Simulation summary

Q: What does DD-PBE0 on HSE06 geometries give for C on B's site next to a vacancy of B in BN (F-43m) (charge +1, spin 3/2, about Cs symmetry)?
A: The spin population summed over all B atoms is -0.04 electrons, the spin population summed over all C atoms is -0.01 electrons and the spin population summed over all N atoms is 3.04 electrons.

Q: What does PBEsol on HSE06 geometries give for the complex formed by a H interstitial defect and a B atom occupying a Si lattice site in HfO4Si (No. 141) (q = +1, S = 1/2, approximately C1 symmetry)?
A: The spin population summed over all B atoms is -0.01 electrons, the spin population summed over all H atoms is 0.00 electrons, the spin population summed over all Hf atoms is -0.02 electrons, the spin population summed over all O atoms is 1.03 electrons and the spin population summed over all Si atoms is 0.00 electrons.

Task: estimate the DD-PBE0 on HSE06 geometries result for the complex formed by a Ni interstitial defect and a substitutional B dopant in diamond cubic Si (No. 227) (charge state 0, total spin 1/2, point group approx. Cs) (remark: another electronic state than HSE06's).
Answer: spin population summed over all B atoms 0.01 electrons, spin population summed over all Ni atoms 0.17 electrons and spin population summed over all Si atoms 0.82 electrons

Q: What does DD-PBE0 on HSE06 geometries give for the complex formed by a Si-on-N antisite and a B atom occupying a Si lattice site in β-N4Si3 (No. 176) (charge state +1, total spin 1/2, N site with CN = 3 (avg. N–Si 1.73 Å), point group ≈ C1)?
A: The spin population summed over all B atoms is 0.14 electrons, the spin population summed over all N atoms is 0.40 electrons and the spin population summed over all Si atoms is 0.46 electrons.